{"compound": "B1 Ge1 Nb2", "space_group": "P63/mmc", "system": "point defect V_Ge (q = 0), relative to the pure elements, supercell of 32 atoms", "method": "DFT (PBEsol)", "remark": "doubtful", "formation energy [eV]": 2.82}
{"compound": "LiSnS2", "space_group": "R-3m", "system": "neutral Li vacancy, 28-atom cell, from the pure elements", "method": "r2SCAN meta-GGA", "formation energy [eV]": 1.93}
{"compound": "intermetallic RuIr2Co", "space_group": "I-4m2", "system": "point defect V_Co (q = 0), relative to the pure elements, supercell of 32 atoms", "method": "r2SCAN meta-GGA", "remark": "doubtful: the cells may be in different spin or electronic states, so their differences needn't come from the stated change", "formation energy [eV]": 1.49}
{"compound": "ordered MoSSe0.75Te0.25", "space_group": "Cm", "system": "point defect V_Se (q = 0) (site 1 of 3), relative to the pure elements, supercell of 24 atoms", "method": "MACE-MPA-0+D3(BJ) (machine-learned potential)", "formation energy [eV]": 2.76}
{"compound": "Sc2IrPt", "space_group": "Cmmm", "system": "neutral H interstitial, 32-atom cell, from the pure elements", "method": "optPBE-vdW", "remark": "doubtful: it includes the strain energy of another functional's geometry", "formation energy [eV]": 0.23}
{"compound": "copper bismuth oxide (Cu6BiO8)", "space_group": "Fm-3m", "system": "point defect Bi_i (q = 0), relative to the pure elements, supercell of 30 atoms", "method": "HSE06 hybrid DFT", "remark": "doubtful: it includes the strain energy of another functional's geometry", "formation energy [eV]": 2.11}
{"compound": "intermetallic Au3InGaSn", "space_group": "P21/m", "system": "point defect V_Au (q = 0) (next to 3 Au, 3 Ga, 3 In and 1 Sn), relative to the pure elements, supercell of 24 atoms", "method": "DFT (PBEsol)", "formation energy [eV]": 0.93}
{"compound": "Mo2SeTe3", "system": "neutral Te vacancy (site 2 of 3) in a sheet, 36-atom cell, from the pure elements", "method": "r2SCAN meta-GGA", "remark": "doubtful", "formation energy [eV]": 1.60}
{"compound": "calcium rhodium nickel silicide (CaRhNiSi2)", "space_group": "I-4m2", "system": "point defect O_i (q = 0), relative to the pure elements, supercell of 25 atoms", "method": "r2SCAN meta-GGA", "formation energy [eV]": -1.87}
{"compound": "In4PAs2Sb", "space_group": "P-4m2", "system": "neutral P vacancy, 32-atom cell, from the pure elements", "method": "r2SCAN+D3(BJ)", "formation energy [eV]": 2.81}
{"compound": "intermetallic MgHfNi2Bi2", "space_group": "Fdd2", "system": "point defect V_Hf (q = 0), relative to the pure elements, supercell of 24 atoms", "method": "r2SCAN meta-GGA", "formation energy [eV]": 2.33}
{"compound": "SnSi5C4Ge2", "space_group": "Pmm2", "system": "neutral C vacancy (site 1 of 4), 48-atom cell, from the pure elements", "method": "HSE06 hybrid DFT", "remark": "doubtful: it includes the strain energy of another functional's geometry", "formation energy [eV]": -0.79}
{"compound": "ordered In0.25Ga0.75As0.75Sb0.25", "space_group": "R3m", "system": "point defect V_Sb (q = 0), relative to the pure elements, supercell of 32 atoms", "method": "DFT-LDA", "remark": "doubtful: it includes the strain energy of another functional's geometry", "formation energy [eV]": 1.08}
{"compound": "palladium gold antimonide (Pd6AuSb2)", "space_group": "C2/m", "system": "point defect V_Sb (q = 0), relative to the pure elements, supercell of 36 atoms", "method": "HSE06 hybrid DFT", "remark": "doubtful: it includes the strain energy of another functional's geometry", "formation energy [eV]": 2.52}
{"compound": "ordered W0.5Mo0.5Ru2Ir", "space_group": "Amm2", "system": "point defect Ru_Ir (q = 0), relative to the pure elements, supercell of 32 atoms", "method": "DFT (PBEsol)", "formation energy [eV]": 0.58}
{"compound": "calcium ruthenium oxide (CaRu2O6)", "space_group": "P-31m", "system": "point defect Ca_Ru (q = 0), relative to the pure elements, supercell of 27 atoms", "method": "BLYP", "remark": "doubtful: it includes the strain energy of another functional's geometry", "formation energy [eV]": -1.71}
{"compound": "ordered Y2Se2.5Te0.5", "space_group": "C2/m", "system": "point defect Te_Se (q = 0) (site 2 of 3), relative to the pure elements, supercell of 30 atoms", "method": "r2SCAN+rVV10", "formation energy [eV]": 0.83}
{"compound": "Ba6HfO8", "space_group": "Fm-3m", "system": "neutral O interstitial, 30-atom cell, from the pure elements", "method": "WC", "remark": "doubtful: it includes the strain energy of another functional's geometry", "formation energy [eV]": -0.56}
{"compound": "intermetallic ZrPdNiSn", "space_group": "F-43m", "system": "point defect V_Zr (q = 0), relative to the pure elements, supercell of 32 atoms", "method": "r2SCAN meta-GGA", "formation energy [eV]": 2.42}
{"compound": "calcium platinum copper phosphide (Ca2Pt7CuP3)", "space_group": "I-4m2", "system": "point defect V_Pt (q = 0) (site 2 of 4), relative to the pure elements, supercell of 26 atoms", "method": "r2SCAN meta-GGA", "formation energy [eV]": 1.77}
{"compound": "Ba3 O1 S2", "space_group": "P-3m1", "system": "point defect O_i (q = 0), relative to the pure elements, supercell of 24 atoms", "method": "DFT (PBEsol)", "formation energy [eV]": -1.17}
{"compound": "sodium strontium indium bromide (NaSr2InBr6)", "space_group": "R3", "system": "point defect V_Br (q = 0) (site 1 of 2), relative to the pure elements, supercell of 30 atoms", "method": "HSE06 hybrid DFT", "remark": "doubtful: it includes the strain energy of another functional's geometry", "formation energy [eV]": 3.93}
{"compound": "intermetallic MgTiIrRh", "space_group": "F-43m", "system": "point defect V_Ir (q = 0), relative to the pure elements, supercell of 32 atoms", "method": "MACE-MPA-0 (machine-learned potential)", "formation energy [eV]": 2.19}
{"compound": "titanium palladium telluride (TiPdTe4)", "space_group": "P-3m1", "system": "point defect Ti_Pd (q = 0), relative to the pure elements, supercell of 24 atoms", "method": "rev-vdW-DF2", "remark": "doubtful: it includes the strain energy of another functional's geometry", "formation energy [eV]": -1.12}